## Pd20Mn3P6 (Fm-3m, no. 225)
r2SCAN results
mass per unit volume: 9.53 g/cm^3
E_hull (compound itself excluded from the hull): 2 meV/atom
cohesive energy (E_coh): 4.38 eV per atom
density of states at the Fermi energy: 0.29 per eV per atom

## Pb2TeBr2 (P-3m1, no. 164)
HSEsol results
average volume per atom: 35 Å³/atom

## Ni2IO6 (C2, no. 5)
r2SCAN+U results
largest atom-resolved magnetic moment: 1.72 μB
magnetic polarization J: 0.00 T

## RuCa4O6 (R-3c, no. 167)
r2SCAN results
E_f: -2.7 eV per atom

## HoMnAl (Imma)
r2SCAN results
average volume per atom: 20 Å³/atom

## MnNi2Te3 (P63/mmc, no. 194)
r2SCAN+rVV10 results
largest atom-resolved magnetic moment: 4.18 μB
magnetic polarization J: 0.00 T
spin polarization ratio at the Fermi energy (absolute value): 0.00 %
magnetic energy difference ΔE = E_other − E_FM (lowest-energy other order): -45 meV per magnetic atom

## Zn4Te3S (R3m, no. 160)
r2SCAN results
mass per unit volume: 5.35 g/cm^3
E_hull (compound itself excluded from the hull): 58 meV/atom
cohesive energy (E_coh): 2.57 eV per atom

## silicon monoselenide (Cmc21, no. 36)
Boltzmann equation in r2SCAN+rVV10 results
r2SCAN BTE coherent share of κ_lat at 300 K: 1.00 %
maximum-to-minimum directional phonon thermal conductivity ratio at 300 K from vdW-corrected r²SCAN: 13.57
smallest eigenvalue of the κ_L tensor at 300 K (r2SCAN-BTE): 1.25 W/(m·K)
average frequency-normalised phonon broadening at 300 K from r2SCAN including dispersion interactions: 1.3 %
isotropic average of the lattice thermal conductivity tensor at 300 K (Boltzmann transport, r2SCAN meta-GGA): 10.68 W/(m·K)

## SnSrLi2O4 (I-42m, no. 121)
G0W0 from r2SCAN, with spin-orbit coupling where it matters, at 300 K results
G0W0 hole density-of-states effective mass: 3.05 m0

## NbTaO4 (I41/a, no. 88)
r2SCAN results
magnetic moment per atom: 0.0 μB per atom

## Sn2La4O (I4/mmm, no. 139)
r2SCAN results
average volume per atom: 30 Å³/atom

## CaPtP (Pmc21), (121) surface
r2SCAN+rVV10 results
surface formation energy: 1.4 J/m2